compound	space group	case	functional	energy in PBE above the mixture of its competing phases [meV per atom]
hexagonal YTaN₂	P6₃/mmc	compare: mixture	PBE against the same mixture	1